Calculated properties

DFT-PBEsol run on A15 SnMo3 (Pm-3n), beryllium at the tin position (Be_Sn), 1 out of 8 finished: substitution energy = -0.21 eV
DFT-r2SCAN run on trigonal Zr6SiSb2 (P31m), neutral silicon-on-antimony antisite defect (Si_Sb), 27-atom host supercell finished: average outward relaxation of the first-neighbor shell around the defect = -0.073 angstrom, maximum host-atom displacement = 0.081 angstrom
DFT-PBEsol run on monoclinic Ag8Pd3 (C2/m) finished: average volume per atom = 16.0 A^3/atom
DFT-HSE06 run on LiSrBi (P4/nmm), (100) surface, 4.8 Å film finished: calculated energy gap = 0.82 eV
MACE-MPA-0 (machine-learned potential) run on cubic Co12Nb3Ta (Im-3m) finished: polycrystalline transverse sound velocity = 3.345 km/s, Debye temperature derived from elastic moduli = 483.5 K
DFT-PBEsol run on Ti2Rh2Ni2GaAl (P-4m2), neutral Ga vacancy, 32-atom cell, from the pure elements finished: formation energy E_f = 2.66 eV
DFT-r2SCAN run on orthorhombic AlGaIn4As6 (C222), lead at the indium position (Pb_In) (site 1 of 2), 1 out of 8 finished: unit cell dimension a = 5.987 angstrom, b-axis length = 18.08 angstrom, cell length c = 5.988 angstrom, average nearest-neighbor distance at the 4-coordinate dopant site = 2.775 angstrom, lattice volume change on a per-atom basis = 1.987 %
HISS+SOC run on orthorhombic Hg2CdSTe2 (Imm2), (100) face, thickness t = 8.9 Å finished: ionization potential (IP) = 5.71 eV
DFT-PBEsol run on cubic NbFeBa2O6 (Fm-3m), chlorine at the oxygen position (Cl_O), 1 out of 24 (remark: not the ground state) finished: substitution energy = 2.20 eV
r2SCAN+D3(BJ) run on monoclinic ZrS3 (P2_1/m), bismuth at the zirconium position (Bi_Zr), 1 out of 8 finished: calculated widest band gap in the vicinity of the Fermi level = 1.122 eV, calculated energy gap between occupied and unoccupied states = 0.110 eV; vs observed: undoped ZrS3 (ZrSe3 type, P21/m): optical gap 2.2 eV (optical absorption)
PBEsol+SOC run on Mg2MnSe3 (Imm2) (remark: not the ground state) finished: net magnetization = 0.83 μ_B/atom
BLYP run on lacunar spinel V4GeSe8, (001) face, thickness t = 10.0 Å finished: near-Fermi-level density of states (DOS, window half-width ≈ 0.2 eV) = 0.336 states/eV per atom, near-EF spin polarization = -39.57 %, highest spin magnetic moment among all atomic sites = 1.288 Bohr magnetons